PBE0-D3(BJ)/SMD//B3LYP-D4 predicts that aqueous-phase Si–N bond scission in the SiCN cluster model Si(CH3)3-NHSiH3 by HO2⁻ without O–O cleavage in the anion (with 3 extra explicit water molecules and 1 M etchant, via an associative route other than the lowest route identified) (remark: this method missed its lab check; ωB97M-V's Si-N barriers are far below those from measured etch rates) has a Gibbs free energy barrier at 25 °C (largest rise from the reactants or any preceding minimum) of 96.4 kJ/mol.